Computed values

monoclinic Ga2O3, zinc-on-gallium substitution, charge +1, spin 1, on the Ga site with 4 O at a mean 1.84 Å, about Cs symmetry, nucleus: Ga with 6 O at 1.92 to 2.06 Å, 2.04 Å from the atom with the most spin, mean of 2 alike / HSE06 (remark: the sign means little, as η is near 1) / ⁶⁹Ga nuclear quadrupole coupling eQV_zz/h 11.6 MHz / EFG asymmetry parameter η 0.96
N at the Σ5 (310)[001] symmetric tilt grain boundary in fcc Cu, one solute atom per 0.81 nm² / r2SCAN (remark: not checked against measurements) / surface segregation energy from an interstitial site in bulk Cu, solute at its most stable site on either fracture surface (negative if bound) -1.43 eV
amorphous SiO2 with 4.1 OH per nm², reaction [CHO2]* + Hf(NMe2)4 → NMe2* + [CHO2]Hf(NMe2)3 (Hf(NMe2)4 = tetrakis(dimethylamido)hafnium) at a full inhibitor layer of HCOOH (bound by HCOOH + OH* → CHO2* + H2O; 4.1 per nm²), less one molecule per cell,, 1.45 nm² cell, gas at 10 Pa / transition-state theory on optB88-vdW//r2SCAN+rVV10 (remark: not checked against measurements; a higher saddle may lie on the way; one patch of a glass that a learned potential made; the slab has a lower form; with estimated vibrations) / lg(r_net / s⁻¹) per site, competing pathways excluded, T = 150 °C -2.7 / lg(r_net / s⁻¹) per site, competing pathways excluded, T = 250 °C -3.2 / lg(r_net / s⁻¹) per site, competing pathways excluded, T = 350 °C -3.5
SiI2⁺ + O + 2e⁻ channel in electron ionization of gaseous SiOI2 / B2GP-PLYP-D3(BJ)//ωB97X-D3(BJ) (remark: not checked against measurements) / thermodynamic threshold energy at 0 K 14.10 eV